| formula | space group | functional | result |
|---|---|---|---|
| AgAl7 | Fmmm | r²SCAN | Ag 4d electron count per atom (filled states) 9.7; centre of gravity of the occupied Ag 4d states with respect to the Fermi energy -6.07 eV; Al 3p electron count per atom (filled states) 2.1; centre of gravity of the occupied Al 3p states with respect to the Fermi energy -4.48 eV |
| CdBeSe2 | Pmn21 | r²SCAN | Cd 4d electron count per atom (filled states) 10; centre of gravity of the occupied Cd 4d states with respect to the top of the valence band -8.21 eV; Se 4p electron count per atom (filled states) 4.8; centre of gravity of the occupied Se 4p states with respect to the top of the valence band -2.61 eV |
| SrRh6SiSb3 | P-6m2 | r²SCAN | Rh 4d electron count per atom (filled states) 8.5; centre of gravity of the occupied Rh 4d states with respect to the Fermi energy -2.75 eV; Si 3p electron count per atom (filled states) 2.6; centre of gravity of the occupied Si 3p states with respect to the Fermi energy -4.56 eV; Sb 5s electron count per atom (filled states) 1.5; centre of gravity of the occupied Sb 5s states with respect to the Fermi energy -10.47 eV |
| Sc4PS2 | Cmcm | r²SCAN | Sc 3d electron count per atom (filled states) 2.0; centre of gravity of the occupied Sc 3d states with respect to the Fermi energy -2.55 eV; P 3p electron count per atom (filled states) 4.1; centre of gravity of the occupied P 3p states with respect to the Fermi energy -3.56 eV; S 3p electron count per atom (filled states) 4.7; centre of gravity of the occupied S 3p states with respect to the Fermi energy -5.58 eV |
| V2FeNi5 | Pbam | r²SCAN | V 3d electron count per atom (filled states) 3.9; centre of gravity of the occupied V 3d states with respect to the Fermi energy -2.67 eV; Fe 3d electron count per atom (filled states) 6.8; centre of gravity of the occupied Fe 3d states with respect to the Fermi energy -3.03 eV; Ni 3d electron count per atom (filled states) 8.8; centre of gravity of the occupied Ni 3d states with respect to the Fermi energy -2.43 eV |
| CsFe2S3 | Cmcm | r2SCAN+rVV10 | Cs 5p electron count per atom (filled states) 6.0; centre of gravity of the occupied Cs 5p states with respect to the top of the valence band -7.84 eV; Fe 3d electron count per atom (filled states) 6.4; centre of gravity of the occupied Fe 3d states with respect to the top of the valence band -3.12 eV; S 3p electron count per atom (filled states) 4.8; centre of gravity of the occupied S 3p states with respect to the top of the valence band -2.89 eV |
| FeMo2S4 | C2/c | r²SCAN | Fe 3d electron count per atom (filled states) 6.4; centre of gravity of the occupied Fe 3d states with respect to the top of the valence band -3.21 eV; Mo 4d electron count per atom (filled states) 5.2; centre of gravity of the occupied Mo 4d states with respect to the top of the valence band -3.26 eV; S 3p electron count per atom (filled states) 4.5; centre of gravity of the occupied S 3p states with respect to the top of the valence band -4.47 eV |
| TaAs2 | C2/m | r²SCAN | Ta 5d electron count per atom (filled states) 4.0; centre of gravity of the occupied Ta 5d states with respect to the Fermi energy -2.91 eV; As 4s electron count per atom (filled states) 1.6; centre of gravity of the occupied As 4s states with respect to the Fermi energy -11.22 eV; As 4p electron count per atom (filled states) 3.5; centre of gravity of the occupied As 4p states with respect to the Fermi energy -3.55 eV |
| C7H9Cl3GaN | P-1 | r2SCAN+rVV10 | Ga 4p electron count per atom (filled states) 0.9; centre of gravity of the occupied Ga 4p states with respect to the top of the valence band -2.81 eV; C 2p electron count per atom (filled states) 2.9; centre of gravity of the occupied C 2p states with respect to the top of the valence band -4.14 eV; Cl 3p electron count per atom (filled states) 5.4; centre of gravity of the occupied Cl 3p states with respect to the top of the valence band -1.49 eV |
| Nd2Mo2O7 | I41/a | r2SCAN+U | Nd 5d electron count per atom (filled states) 1.2; centre of gravity of the occupied Nd 5d states with respect to the top of the valence band -4.45 eV; Mo 4d electron count per atom (filled states) 3.7; centre of gravity of the occupied Mo 4d states with respect to the top of the valence band -3.89 eV; O 2p electron count per atom (filled states) 4.9; centre of gravity of the occupied O 2p states with respect to the top of the valence band -3.94 eV |
| Au4Si | C2221 | r²SCAN | Au 5d electron count per atom (filled states) 9.7; centre of gravity of the occupied Au 5d states with respect to the Fermi energy -4.57 eV; Si 3p electron count per atom (filled states) 3.3; centre of gravity of the occupied Si 3p states with respect to the Fermi energy -4.46 eV |
| HfTaB3 | Cmcm | r²SCAN | Hf 5d electron count per atom (filled states) 3.0; centre of gravity of the occupied Hf 5d states with respect to the Fermi energy -4.33 eV; Ta 5d electron count per atom (filled states) 3.9; centre of gravity of the occupied Ta 5d states with respect to the Fermi energy -3.42 eV; B 2p electron count per atom (filled states) 2.5; centre of gravity of the occupied B 2p states with respect to the Fermi energy -5.14 eV |